DFT results

[DFT (r2SCAN)] Fe4VTi5 [R-3m], (10-11) surface plane: work function Φ = 3.56 eV
[DFT (r2SCAN)] TcSi [P213], (221) surface: surface formation energy = 2.60 J m⁻²
[r²SCAN+DMFT at 600 K] La16Ni8O33 [I-4]: relative resistivity variation (assumed scattering rate 1/τ → 0.1/τ) = 4 %, paramagnetic DMFT electronic thermal conductivity at 600 K = 0.5 W/(m K)
[DFT (r2SCAN)] L21 MnCo2Si, (100) surface plane: surface formation energy = 2.63 J m⁻²
[HSE06 with independent particles] Cu3ErS3 [R-3]: independent-particle optical dielectric constant from the HSE06 band structure = 7.14, α_HSE06(193 nm) = 91.01 per μm
[DFT (r2SCAN)] CaCu6Ge2 [P4/mmm], (001) surface: work function Φ = 2.65 eV
[DFT (r2SCAN)] CaGeTe2 [P4/mmm]: density = 5.12 g/cm³, E_coh = 3.53 eV per atom
[DFT (r2SCAN)] HgGeTeO6 [P312]: shear modulus = 38 GPa, E = 105 GPa